crystal, case, method, remark, result
a-InZnO (In:Zn = 2:1), "O atom (bonded to 2 In and 2 Zn; 3.16 Å from the defect) at interstitial H (charge -1; as H on metal; nearest metals Zn at 1.7 Å, In at 1.9 Å, Zn at 2.8 Å, Zn at 3.0 Å and Zn at 3.4 Å)", LAK on r2SCAN geometries, such values missed their lab check; a learned potential made the glass; usually not the lowest form at this charge; includes a lasting rearrangement of the glass, ¹⁷O QCC (C_Q) -1.89 MHz
the reaction C2H6* → 2 CH3* on Mo/Si-terminated tetragonal MoSi2(110), -, optB88-vdW//rev-vdW-DF2, not checked against measurements, ΔE_rxn (species adsorbed separately) 0.50 eV
clean Si(100)-p(2×2) buckled-dimer surface after addition of 13.5 Br atoms per nm², "recoil ejection of SiBr3 from the surface, kick along the outward normal to the group SiBr3 as a whole, which has 1 Si-Si bond to the surface and whose Si lies 2.04 Å below the highest atom, 1.18 nm² cell at 0 K, one trajectory after a recoil of 2.562 eV, the departing fragment being the kicked atoms with any ligands that hung on them, less any that have broken away", r2SCAN molecular dynamics, -, vertical rise of the escaping fragment at 739.12 fs 3.51 Å
HCl* → Cl* + H* on Cl-precovered Rh(211) (5.6 Cl atoms/nm²), surface cell area 1.07 nm², RPBE//rev-vdW-DF2, "the reactant is unbound in this method, so this means little", activation energy from the adsorbed reactant 0.17 eV